Computed values

| Formula | Space group | System | Functional | Remark | Result |
|---|---|---|---|---|---|
| gaseous MoF5(NCO)⁺ | - | doublet, cation of: pentafluoro(isocyanato)molybdenum | ωB97X-D3(BJ) | - | Hirshfeld spin population on the isocyanato ligand 0.97 |
| decomposition of adsorbed CH<sub>2</sub>OH to adsorbed CH<sub>2</sub> and adsorbed OH on the Co(0001) surface | - | - | harmonic transition-state theory on RPBE//rev-vdW-DF2 | - | log10(k<sub>f</sub>/s⁻¹) at 200 °C 7.7; log10(k<sub>f</sub>/s⁻¹) at 300 °C 8.7; log10(k<sub>f</sub>/s⁻¹) at 400 °C 9.4; log10 of the reverse reaction rate per site in s⁻¹ at unit coverages and 300 °C 1.6 |
| CHOH(a) → CH(a) + OH(a) at the Si-terminated NbSi<sub>2</sub>(10-12) surface | - | - | optB88-vdW//rev-vdW-DF2 | the same calculation in rev-vdW-DF2 missed its lab check; the surface itself rearranges | energy barrier for the surface reaction from the adsorbed initial state 0.58 eV |
| amorphous SrTiO<sub>3</sub> network | - | reaction Sr-O + H2O → Sr-OH + H-O of one molecule with one Sr-O bond, at one 2.41 Å bond picked for a low product, with the attacked Sr bonded to 7 O, and the leaving O to 1 Ti and 3 Sr at angles of 98°, 112° and 116° to the bond | r²SCAN on r²SCAN+rVV10 geometries | not checked against measurements; a learned potential made the glass; other bonds change too; the search is unsure in glasses with a metal | ΔE(free molecule + empty glass → pre-reaction complex) -0.98 eV |
| amorphous HfO2 with 6.7 OH per nm² | - | reaction [C4H9S]* + HfCl4 → Cl* + [C4H9S]HfCl3 at a full inhibitor layer of butanethiol (bound by BuSH + OH* → C4H9S* + H2O; 3.3 per nm²), less one molecule per cell,, 1.19 nm² cell, gas at 10 Pa | transition-state theory on r²SCAN+rVV10 | not checked against measurements; from a constrained structure, not a true saddle; one patch of a glass that a learned potential made; the constraint may raise the top; with estimated vibrations | log10 of the first-order pre-exponential factor for reaction of the adsorbed species in s⁻¹ at 250 °C 13.1; log10[k(250 °C)/s⁻¹] for the adsorbed precursor state reacting 6.2 |
| c-silicon | - | Co<sub>Si</sub>, charge 0, spin 1/2, about C3v symmetry, nucleus: Si with 1 Co at 2.33 Å and 3 Si at 2.34 to 2.38 Å, 2.33 Å from the atom with the most spin, mean of 3 alike | PBEsol on HSE06 geometries | not fully relaxed; another electronic state than HSE06's; may be spin-contaminated | Voronoi spin population of the atom 0.017 electrons |
| coherent epitaxial Rh film on Ir(100) | - | - | RPBE | the same calculation in r2SCAN+rVV10 missed its lab check on wetting | wetting energy per atom for monolayer 1 (relative to unstrained bulk metal, negative if wetting is favorable) -0.30 eV; ΔE<sub>f</sub> (ML 2) per atom vs. unstrained bulk metal 0.06 eV; ΔE<sub>f</sub> (ML 3) per atom vs. unstrained bulk metal 0.00 eV; areal energy cost of depositing the first monolayer from the bulk metal (negative if favorable) -0.63 J m⁻²; per-atom atomization energy of the first adsorbed monolayer, to free atoms and the bare substrate 5.28 eV; subsurface burial energy of the first monolayer, per atom (negative if burial is favored) 0.31 eV |
| Mo adatom on bare GaAs(110) | - | with any surface reaction taken into account | r²SCAN+rVV10 | this method missed its lab check; it reacts with the surface, and a lower structure may well be missing | E<sub>b</sub> = E<sub>slab</sub> + E<sub>atom</sub> − E<sub>slab</sub>+atom 2.89 eV |
| wurtzite-structure GaN with 50% of its cation sites occupied by Sc | - | (0001) film, 0% biaxial strain, one Ga<sub>24</sub>Sc<sub>24</sub>N<sub>48</sub> SQS | r²SCAN+rVV10 | not checked against measurements | longitudinal bulk acoustic wave velocity along the c axis, open circuit 6.60 km s⁻¹ |
| Pt<sub>2</sub>Al<sub>3</sub> | P-3m1 | Al_Pt–V_Pt defect complex | GGA-PBEsol | not checked against measurements | pair binding energy (Pt vacancy and Al on Pt's site, positive if bound) 0.17 eV |
| [TiO(H<sub>2</sub>PO<sub>4</sub>)(H<sub>2</sub>O)<sub>4</sub>]⁺ in aqueous solution | - | distorted octahedral, singlet, ligand bound by 1 phosphoryl O, protonated at phosphoryl O ×2; ligand, in any protonation state: phosphate | ωB97M-V/SMD//B3LYP-D4 with no outer waters | - | Wiberg bond order from Ti to the ligand's phosphoryl O 0.60; Wiberg index of the titanium–oxo bond 2.07; min. Ti–O(aqua) Wiberg bond order (WBO) 0.10; highest WBI among the Ti–H2O bonds 0.39 |
| gaseous PH2(vinyl) | - | name: vinylphosphine | binary-encounter-Bethe (BEB) theory on Hartree-Fock orbitals with an ωB97M-V threshold | not checked against measurements | total electron ionization cross section at 10 eV 0.0444 Å²; total electron ionization cross section at 12 eV 0.652 Å²; total electron ionization cross section at 15 eV 1.75 Å²; total electron ionization cross section at 20 eV 3.82 Å²; total electron ionization cross section at 30 eV 6.73 Å²; total electron ionization cross section at 50 eV 8.87 Å² |
| wurtzite AlN with Hf on 6.25% of the cation sites and compensating vacancies on 2.08% of the cation sites | - | (0001) film at +2% biaxial strain, one quasi-random Al44Hf3N48 cell, single domain | LDA | the same calculation in r2SCAN+rVV10 missed its lab check | piezoelectric charge constant d<sub>33</sub>,f of a clamped film, perpendicular to the film plane 10.06 pm/V |
| pristine Cu(111) | - | reaction Hf(NMe2)4 → C8H23HfN4* + H* (by C-H scission; Hf(NMe2)4 = tetrakis(dimethylamido)hafnium) at a full inhibitor layer of butanethiol (bound by BuSH → C4H9S* + ½ H2; 6.1 per nm²), lateral cell area 1.48 nm², under 10 Pa of gas | transition-state theory on r²SCAN+rVV10 | not checked against measurements; a surface atom is drawn up, over an unknown barrier; from a constrained structure, not a true saddle; with estimated vibrations | log10 of the first-order pre-exponential factor for reaction of the adsorbed species in s⁻¹ at 250 °C 9.9; log10[k(250 °C)/s⁻¹] for the adsorbed precursor state reacting -27.5 |
| a-SiO<sub>2</sub> with a surface OH coverage of 4.1 per nm² | - | reaction MoOF4 → MoOF3* + F* (opening one of the surface's Si-O bonds), cell footprint 1.45 nm² | HSE06-D3(BJ)//r²SCAN+rVV10 | r2SCAN+rVV10 missed its lab check on barriers; one patch of a glass that a learned potential made; the slab has a lower form | surface reaction barrier starting from the adsorbed state 0.83 eV; transition-state energy relative to the separated reactants -0.16 eV |
| the reaction Ni(tmeda)Cl* + AlH(CH3)2Cl* → Ni(tmeda)(CH3)Cl* + AlH(CH3)Cl* on Al/Ni-terminated NiAl(110) | - | tmeda: tetramethylethylenediamine | rev-vdW-DF2 | this method puts whole depositions too far uphill; a bond is so stretched that an adsorbate may be little more than its pieces | ΔE<sub>rxn</sub> (species adsorbed separately) 0.15 eV |
| decomposition of C<sub>2</sub>H<sub>4</sub>* into CH<sub>2</sub>CH* and H* over Si/Ti-terminated TiSi<sub>2</sub>(131) in the C54 phase (lattice constants ordered a < b < c) | - | - | rev-vdW-DF2 | not checked against measurements | ΔE<sub>rxn</sub> (species adsorbed separately) 0.00 eV |
| NH<sub>2</sub>N* dissociation to NH<sub>2</sub>* and N* on β-Mo<sub>2</sub>N(001) (Mo/N termination) | - | - | RPBE//rev-vdW-DF2 | - | energy barrier for the surface reaction from the adsorbed initial state 0.21 eV |
| bare (100) face of TiN | - | reaction Ru(EtCp)2 → C14H17Ru* + H* (by C-H scission, on the surface's metal atoms; Ru(EtCp)2 = bis(ethylcyclopentadienyl)ruthenium) at a full inhibitor layer of CF3COOH (bound by CF3COOH → C2O2F3* + ½ H2; 5.6 per nm²), cell footprint 1.78 nm² | rev-vdW-DF2//r²SCAN+rVV10 | not checked against measurements; from a constrained structure, not a true saddle | transition-state energy relative to the separated reactants 3.80 eV; surface reaction barrier starting from the adsorbed state 4.50 eV; E<sub>TS</sub>(inhibited) − E<sub>TS</sub>(uninhibited), each at its best site 3.32 eV |
| ferroelectric Pca2_1 Hf<sub>0.5</sub>Zr<sub>0.5</sub>O<sub>2</sub>(001) film sandwiched between Mo(110) electrodes under short-circuit conditions | - | 8 cation monolayers of ordered alloy strained -1% biaxially, misfit taken up by straining the bcc Mo, atomically abrupt interfaces, no domain walls, polarization referred to the cubic fluorite structure | LDA on r²SCAN+rVV10 geometries | not checked against measurements | normal component of the electric field within the film (negative if directed against the polarisation) 0.0 MV/cm |
| bare W(110) | - | (tert-butylimido)tris(dimethylamido)tantalum adsorbed on a full inhibitor layer of (dimethylamino)trimethylsilane (bound by SiMe3(NMe2) → SiC5H14N* + ½ H2; 2.0 per nm²), less one molecule per cell,, 1.48 nm² cell, gas at 10 Pa | transition-state theory on r²SCAN+rVV10 | not checked against measurements; with estimated vibrations | log10 of the equilibrium fractional coverage by the intact molecule at 250 °C, ignoring reactions 0.0 |
| polar orthorhombic (Pca21) Hf<sub>0.5</sub>Zr<sub>0.5</sub>O<sub>2</sub> with Ga on 6.25% of the cation sites and compensating vacancies on 1.56% of the O sites | - | (001) film, 0% biaxial strain, one Hf<sub>15</sub>Zr<sub>15</sub>Ga<sub>2</sub>O<sub>63</sub> SQS | r²SCAN | not checked against measurements | a lattice parameter 5.264 angstrom; b lattice parameter 5.038 angstrom; lattice constant c 5.074 angstrom |
| gaseous WO2 | - | name: tungsten dioxide | ωB97M-V//ωB97X-D3(BJ) | spin-contaminated | W 6s character of the orbital vacated on vertical ionization 48 %; W 5d character of the orbital vacated on vertical ionization 41 %; O 2p character of the orbital vacated on vertical ionization 5 %; residual weight of the vertically ionized orbital after projecting out the occupied free-atom shells 6 %; root-mean-square (RMS) radius of the orbital from which the electron is removed in vertical ionization 1.5 angstrom |
| amorphous oxide with a metal composition of In:Ga:Zn = 2:1:1 | - | Ga atom (neighbours O at 1.86 and 1.88 Å; H at 1.78 Å; nearest metal Zn at 2.97 Å; 1.78 Å from the defect) with the most spin in its sphere at an O vacancy holding one H (charge 0; as H on metal; the missing O was bonded to 1 In, 1 Ga and 1 Zn; nearest metals Zn at 2.0 Å, Ga at 2.2 Å, In at 2.2 Å, Ga at 3.0 Å and Zn at 3.5 Å) | r²SCAN | not checked against measurements; a learned potential made the glass; the structure isn't a minimum in HSE06; it may ionize in a larger cell; this method's Ga and In couplings were 30 to 70% too small in two measured radicals; the isotropic part lacks core polarization; this form is never the stable one in HSE06 | A<sub>iso</sub>(⁶⁹Ga) 2781 MHz; smallest-magnitude principal value of the ⁶⁹Ga hyperfine tensor 2711 MHz; intermediate-magnitude principal component of the gallium-69 hyperfine interaction 2714 MHz; ⁶⁹Ga hyperfine coupling A<sub>zz</sub> (largest-magnitude principal value) 2920 MHz |